Calculations on AlFe4Si2V [R-3m] with r²SCAN yield an average phonon frequency of the V atoms of 285 cm^-1, an average phonon frequency of the Fe atoms of 281 cm^-1, an average phonon frequency of the Al atoms of 366 cm^-1 and an average phonon frequency of the Si atoms of 349 cm^-1. With r²SCAN, we obtain for MgSe2Zn [Pmc2_1] a r2SCAN+rVV10 band gap at 300 K of 2.23 eV. With r2SCAN+rVV10, we obtain for ClLaSe [Pnma] (calculated at 600 K) a lattice thermal conductivity along the a axis within a single 100 nm grain of 1.2 W/m-K, a lattice thermal conductivity along the b axis within a single 100 nm grain of 1.2 W/m-K and an intragrain lattice thermal conductivity along c for a grain size of 100 nm of 1.0 W/m-K. Calculations on Bi2MgO6 [P42/mnm] with HSE06+SOC yield a σ/τ at zero doping and T = 600 K of 0.00012 ×10¹⁸ per Ω m s and a σ/τ at zero doping and T = 900 K of 0.0078 ×10¹⁸ per Ω m s.